Te [Cmmm], (100) face, 4.5 Å thick
functional: r2SCAN
remark: doubtful
electronic DOS in a window of about ±0.2 eV centered on the Fermi energy: 0.939 states/eV per atom

dhcp Al, (0001) face, 16.4 Å thick
functional: SCAN
electronic DOS in a window of about ±0.2 eV centered on the Fermi energy: 0.451 states/eV per atom

AuCdSb [F-43m], (110) face, 4.7 Å thick
functional: LDA
electronic DOS in a window of about ±0.2 eV centered on the Fermi energy: 0.266 states/eV per atom

PtPdSi$_2$ [Pmn2$_1$], (100) face, 3.6 Å thick
functional: PBEsol
electronic DOS in a window of about ±0.2 eV centered on the Fermi energy: 0.640 states/eV per atom

Pt$_2$Ni [P-3m1], (0001) face, 12.9 Å thick
functional: WC
electronic DOS in a window of about ±0.2 eV centered on the Fermi energy: 1.495 states/eV per atom
spin polarization around the Fermi energy: -60.10 %
largest local magnetic moment (spin contribution): 0.918 μ_B

HfWO4 [Pmmm], (010) surface, 3.4 Å film
functional: WC
electronic DOS in a window of about ±0.2 eV centered on the Fermi energy: 0.513 states/eV per atom

InSn [P4/mmm]
functional: r2SCAN
electronic DOS in a window of about ±0.2 eV centered on the Fermi energy: 0.471 states/eV per atom
mean Fermi speed: 11.48 10⁵ m/s

Ag$_4$Al [R-3m], (10-11) face, 7.5 Å thick
functional: r2SCAN
electronic DOS in a window of about ±0.2 eV centered on the Fermi energy: 0.232 states/eV per atom

YGa2 [P6/mmm], (11-20) surface, 8.5 Å film
functional: PBE
electronic DOS in a window of about ±0.2 eV centered on the Fermi energy: 0.771 states/eV per atom

Au$_3$Cu [Pm-3m], (111) face, 9.2 Å thick
functional: PW91
electronic DOS in a window of about ±0.2 eV centered on the Fermi energy: 0.234 states/eV per atom

TiIrSi$_2$ [P2$_1$/m], (001) face, 12.0 Å thick
functional: PBE
electronic DOS in a window of about ±0.2 eV centered on the Fermi energy: 0.581 states/eV per atom

PtSn4 [Ccce], (001) surface, 6.5 Å film
functional: PBE
electronic DOS in a window of about ±0.2 eV centered on the Fermi energy: 0.529 states/eV per atom

NaZn2Ga2 [I4/mmm]
functional: PBEsol
electronic DOS in a window of about ±0.2 eV centered on the Fermi energy: 0.412 states/eV per atom

InPb [C2/m], (010) face, 6.9 Å thick
functional: PBEsol
electronic DOS in a window of about ±0.2 eV centered on the Fermi energy: 0.566 states/eV per atom

β-brass (CuZn), (110) face, 12.3 Å thick
functional: PBE+D3
electronic DOS in a window of about ±0.2 eV centered on the Fermi energy: 0.292 states/eV per atom

Zr$_3$Ta$_2$C$_5$ [R-3m], (100) face, 8.4 Å thick
functional: r2SCAN
electronic DOS in a window of about ±0.2 eV centered on the Fermi energy: 0.452 states/eV per atom

RhGe [Pnma], (001) surface, 9.7 Å film
functional: PBEsol
electronic DOS in a window of about ±0.2 eV centered on the Fermi energy: 0.524 states/eV per atom

RuNiGe$_4$ [R-3m], (11-20) face, 8.1 Å thick
functional: PBE
electronic DOS in a window of about ±0.2 eV centered on the Fermi energy: 0.538 states/eV per atom

NbPSe [Immm], (100) face, 6.9 Å thick
functional: PBE
electronic DOS in a window of about ±0.2 eV centered on the Fermi energy: 0.603 states/eV per atom

ScBS$_3$ [I-4m2]
functional: PBE
remark: doubtful
electronic DOS in a window of about ±0.2 eV centered on the Fermi energy: 0.237 states/eV per atom

TaW [Cmm2], (010) face, 6.9 Å thick
functional: PBEsol
electronic DOS in a window of about ±0.2 eV centered on the Fermi energy: 0.935 states/eV per atom

Nb2CN [P3m1], (11-20) surface, 8.1 Å film
functional: PBEsol
electronic DOS in a window of about ±0.2 eV centered on the Fermi energy: 0.544 states/eV per atom

HfMoN$_2$ [P-6m2], (11-20) face, 8.8 Å thick
functional: PBE
electronic DOS in a window of about ±0.2 eV centered on the Fermi energy: 0.439 states/eV per atom

GePb2 [I-4m2], (100) surface, 9.3 Å film
functional: PBE
remark: doubtful
electronic DOS in a window of about ±0.2 eV centered on the Fermi energy: 0.477 states/eV per atom